* chromium(V) fluoride (Pnma): r2SCAN+U+rVV10 3d orbital population per Cr atom (occupied states) 3.6, DOS-weighted average of E − E_VBM over occupied Cr 3d states -4.49 eV, 2p orbital population per F atom (occupied states) 5.4, DOS-weighted average of E − E_VBM over occupied F 2p states -3.11 eV
* K2NaAcCl6 (P21/c): r2SCAN+rVV10 3p orbital population per K atom (occupied states) 6.0, DOS-weighted average of E − E_VBM over occupied K 3p states -10.85 eV, 6d orbital population per Ac atom (occupied states) 1.6, 5f orbital population per Ac atom (occupied states) 0.5, DOS-weighted average of E − E_VBM over occupied Ac 5f states -0.60 eV, 3p orbital population per Cl atom (occupied states) 5.6
* Bi3Se2S2 (C2/m): r2SCAN+rVV10 6s orbital population per Bi atom (occupied states) 2.0, centre of gravity of the occupied Bi 6s states with respect to the Fermi energy -11.45 eV, 6p orbital population per Bi atom (occupied states) 2.3, 4p orbital population per Se atom (occupied states) 4.6, centre of gravity of the occupied Se 4p states with respect to the Fermi energy -3.51 eV, 3p orbital population per S atom (occupied states) 4.6
* AgSn2Sb (R-3m): r2SCAN+rVV10 4d orbital population per Ag atom (occupied states) 9.8, centre of gravity of the occupied Ag 4d states with respect to the Fermi energy -5.14 eV, 5s orbital population per Sn atom (occupied states) 1.7, centre of gravity of the occupied Sn 5s states with respect to the Fermi energy -6.84 eV, 5p orbital population per Sn atom (occupied states) 2.5, centre of gravity of the occupied Sn 5p states with respect to the Fermi energy -3.02 eV
* half-Heusler TaRhSn: r2SCAN 5p orbital population per Sn atom (occupied states) 3.0, DOS-weighted average of E − E_VBM over occupied Sn 5p states -2.62 eV
* TiMoAl6 (P4/mmm): r2SCAN 3d orbital population per Ti atom (occupied states) 3.2, centre of gravity of the occupied Ti 3d states with respect to the Fermi energy -1.65 eV, 4d orbital population per Mo atom (occupied states) 5.7, centre of gravity of the occupied Mo 4d states with respect to the Fermi energy -2.69 eV, 3p orbital population per Al atom (occupied states) 2.1, centre of gravity of the occupied Al 3p states with respect to the Fermi energy -4.16 eV
* NaCuCrS3 (P21/m): r2SCAN 3d orbital population per Cu atom (occupied states) 9.6, centre of gravity of the occupied Cu 3d states with respect to the Fermi energy -2.79 eV, 3d orbital population per Cr atom (occupied states) 4.7, centre of gravity of the occupied Cr 3d states with respect to the Fermi energy -2.17 eV, 3p orbital population per S atom (occupied states) 4.8, centre of gravity of the occupied S 3p states with respect to the Fermi energy -2.96 eV
* Sc(OH)I2·5H2O (P-1): r2SCAN+rVV10 3d orbital population per Sc atom (occupied states) 1.1, DOS-weighted average of E − E_VBM over occupied Sc 3d states -4.61 eV, 2p orbital population per O atom (occupied states) 5.0, DOS-weighted average of E − E_VBM over occupied O 2p states -5.14 eV, 1s orbital population per H atom (occupied states) 0.4, DOS-weighted average of E − E_VBM over occupied H 1s states -7.93 eV